The (11-20) surface of AuCrS2 [R-3m] (3.6 Å film) was studied in PBE, where its mean distance to the nearest neighbour equals 2.290 Å, its distance between the film's outermost nuclei equals 2.136 Å and its shortest distance between two atoms equals 2.277 Å. GaAu (100) [Pnma] (d_slab = 15.5 Å) was studied in LDA, where its calculated band gap equals 0.0 eV. When bulk GaAu (B31, Pnma) is measured, the band gap is 0 eV (a metal, no gap). MnP-type cobalt arsenide (001) (d_slab = 8.8 Å) was studied in PBE, where its density of states within about 0.2 eV of the Fermi level equals 0.510 states/eV per atom and its largest spin moment on one atom equals 0.001 μB. Within PBE, neutral O_i in alpha-gallium oxide [R-3c] (supercell size: 40 atoms) is found to have a largest shift of a host atom of 0.738 Å.